Computed values

Compound; Symmetry; System; Functional; Remark; Result
MgZnO2; P3m1; +1.5% biaxial strain in the (0001) plane; rSCAN; -; "energy relative to the unstrained cell 3.022 meV/atom; mean in-plane stress, positive in tension 2.829 GPa"
α-CsCl; Pm-3m; +1% biaxial strain in the (001) plane; GGA-PBE; -; "energy relative to the unstrained cell 0.605 meV/atom; mean in-plane stress, positive in tension 0.351 GPa"
WPdSi; Pnma, orthorhombic; (001) biaxial strain, ε = +1%; PET-MAD-S 1.6 (machine-learned potential); doubtful: it relaxed to a cell whose proportions differ from the given one's by over 8%; "energy relative to the unstrained cell 2.106 meV/atom; mean in-plane stress, positive in tension 2.303 GPa"
Cd3MnO4; Pm-3m; -1.5% uniaxial strain along [001]; PET-OMat-S (machine-learned potential); -; "energy relative to the unstrained cell 1.140 meV/atom; uniaxial stress, positive in tension -1.850 GPa"
Hg₆S₂SeTe₃; Cm, monoclinic; (001) biaxial strain, ε = -1%; Stillinger-Weber (force field); -; "energy relative to the unstrained cell 1.234 meV/atom; mean in-plane stress, positive in tension -0.656 GPa"
SrTiO₃; P6₃/mmc, hexagonal; +1% [1-100] uniaxial strain; rigid-ion Morse (force field); -; "energy relative to the unstrained cell 0.791 meV/atom; uniaxial stress, positive in tension 2.041 GPa"
Y2HfSiO7; Cm; -0.5% uniaxial strain along [001]; MACE-MPA-0 (machine-learned potential); -; "energy relative to the unstrained cell 0.094 meV/atom; uniaxial stress, positive in tension -0.399 GPa"
InAlO₃; R3c, rhombohedral; +2% biaxial strain parallel to (0001), zero out-of-plane strain; PET-OMat-S (machine-learned potential); -; "energy relative to the unstrained cell 12.22 meV/atom; mean in-plane stress, positive in tension 8.903 GPa"
PbSi₄C₅; R3m, rhombohedral; +0.5% [0001] uniaxial strain; PET-OMat-S (machine-learned potential); -; "energy relative to the unstrained cell 0.375 meV/atom; uniaxial stress, positive in tension 2.027 GPa"
rhombohedral BiFeO3; R3c; +1% uniaxial strain along [0001]; MACE-MPA-0 (machine-learned potential); not the ground state; "energy relative to the unstrained cell 0.478 meV/atom; uniaxial stress, positive in tension 1.169 GPa"
ordered Sn₀.₅Si₀.₅O₂; P2, monoclinic; +1.6% biaxial strain parallel to (100), zero out-of-plane strain; PBE+D3(BJ); -; "energy relative to the unstrained cell 1.664 meV/atom; mean in-plane stress, positive in tension 1.183 GPa"
Sc₂InAlN₄; I-4m2, tetragonal; +1.6% biaxial strain parallel to (100), zero out-of-plane strain; PET-MAD-S 1.6 (machine-learned potential); -; "energy relative to the unstrained cell 8.526 meV/atom; mean in-plane stress, positive in tension 7.448 GPa"
low quartz (SiO₂); -; (0001) biaxial strain, ε = -2.4%; non-SCC DFTB (tight binding); -; "energy relative to the unstrained cell 3.525 meV/atom; mean in-plane stress, positive in tension -2.026 GPa"
ordered GaAs₀.₂₅P₀.₇₅; P-43m, cubic; -1.2% [110] uniaxial strain; GFN1-xTB (tight binding); -; "energy relative to the unstrained cell 1.003 meV/atom; uniaxial stress, positive in tension -1.194 GPa"
ordered PbTe₀.₂₅Se₀.₇₅; Pm-3m, cubic; -1.2% [111] uniaxial strain; PET-MAD-S 1.6 (machine-learned potential); -; "energy relative to the unstrained cell 0.465 meV/atom; uniaxial stress, positive in tension -0.375 GPa"
ordered Ge₀.₂₅Si₀.₇₅O₂; Immm, orthorhombic; -3% [010] uniaxial strain; GGA-PBEsol; doubtful; energy relative to the unstrained cell 13.27 meV/atom
Ta₂PdSe₆; -; freestanding sheet, +0.8% in-plane uniaxial strain perpendicular to the shortest lattice vector; MACE-MPA-0 (machine-learned potential); -; "energy relative to the unstrained cell 0.556 meV/atom; uniaxial stress, positive in tension 0.616 N/m"
YScTa₂O₈; P2, monoclinic; +2% [010] uniaxial strain; MACE-MPA-0 (machine-learned potential); -; "energy relative to the unstrained cell 1.879 meV/atom; uniaxial stress, positive in tension 2.424 GPa"
3R-MoS2; R3m; +2.25% biaxial strain in the (0001) plane, other dimensions held; DFT-LDA; -; "energy relative to the unstrained cell 14.80 meV/atom; mean in-plane stress, positive in tension 6.347 GPa"
Ta₅SbAs₃; Cm, monoclinic; (001) biaxial strain, ε = -1%; CHGNet 0.3.0 (machine-learned potential); -; "energy relative to the unstrained cell 0.960 meV/atom; mean in-plane stress, positive in tension -0.816 GPa"
AlI₃; -; freestanding sheet, ε_biax = +2% in plane; r²SCAN; -; "energy relative to the unstrained cell 4.998 meV/atom; mean in-plane stress, positive in tension 0.736 N/m"
wurtzite AlN; P63mc; +2% biaxial strain in the (0001) plane, other dimensions held; MACE-MPA-0 (machine-learned potential); -; "energy relative to the unstrained cell 12.58 meV/atom; mean in-plane stress, positive in tension 9.085 GPa"
CuSbPCl; P3m1, trigonal; (0001) biaxial strain, ε = -0.75%; PET-MAD-S 1.6+D3(BJ) (machine-learned potential); -; "energy relative to the unstrained cell 0.657 meV/atom; mean in-plane stress, positive in tension -0.685 GPa"
W₃MoSe₇Te; P3m1, trigonal; +2% [1-100] uniaxial strain; GFN1-xTB (tight binding); -; "energy relative to the unstrained cell 3.791 meV/atom; uniaxial stress, positive in tension 3.100 GPa"